Computed values

formula	symmetry	case	theory	remark	result	expt.
tetragonal Pd$_{5}$CdAs	P4/mmm	neutral Cd-on-As antisite defect (CdAs), 28-site supercell, all Δμ = 0 relative to the elemental phases	r²SCAN	-	defect formation enthalpy ΔH$_{f}$ 2.33 eV	-
rhombohedral Tl$_{2}$O	R$\bar{3}$m	two-dimensional crystal, 4-layer-thick film	r²SCAN+D3(BJ)	-	mean nearest-neighbour distance 2.533 Å; z$_{max}$ − z$_{min}$ of the atomic positions 22.30 Å; mean interlayer distance 6.420 Å	-
trigonal CdZnSeTe	P3m1	Ag-on-Cd substitution (AgCd) (next to 4 Te), 1 out of 8	PBEsol	doubtful: the moment doesn't fit the electron count, so bands are partly filled on this k-mesh	calculated energy separation between the highest filled and lowest empty states 0.000 eV	-
zinc-blende InP	F$\bar{4}$3m	-	PET-OMAD-S (machine-learned potential)	-	Voigt–Reuss–Hill shear modulus 31.63 GPa; VRH Young's modulus 81.37 GPa; C$_{11}$ 90.39 GPa; C$_{12}$ 49.94 GPa; C$_{44}$ 42.69 GPa; Poisson's ratio (Hill) 0.286	shear modulus = 34 GPa, Young's modulus = 92 GPa (zincblende, single crystal, 300 K, any direction within (111) plane, derived from measured elastic constants, ultrasound velocity), C11 = 102.2 GPa (zinc blende, 300 K), C12 = 57.6 GPa (single crystal, 298 K), C44 = 46 GPa (single crystal, 298 K), Poisson's ratio = 0.369 (zincblende, single crystal, 300 K, stress and transverse strain within {111} plane, from measured elastic constants, ultrasonic wave velocities)
post-stishovite SiO$_{2}$	-	neutral O self-interstitial (O$_\text{i}$), biaxially strained by +0.8% in the (100) plane, cell of 24 atoms	HSE06@PBE	-	calculated widest DOS gap near the Fermi level E$_{F}$ 7.375 eV; calculated energy separation between the highest filled and lowest empty states 7.375 eV	undoped SiO2 (phase not stated): band gap = 9.0 eV (indirect)
MnZn	Pm-3m	(110) surface, 10.4 Å film	WC	-	workfunction 4.74 eV	-
monoclinic ordered Al$_{0.75}$Ga$_{0.25}$As	Cm	-	GFN1-xTB (tight binding)	-	mean atomic volume 22.2 Å3/atom	-
hexagonal SnMoS$_{4}$	P$\bar{6}$m2	neutral Mo-site vacancy (VMo), 24 atoms/cell	HSE06	doubtful: the moment doesn't fit the electron count, so bands are partly filled on this k-mesh	net spin magnetisation per cell 1.5 Bohr magnetons; largest on-site spin moment 0.195 Bohr magnetons	-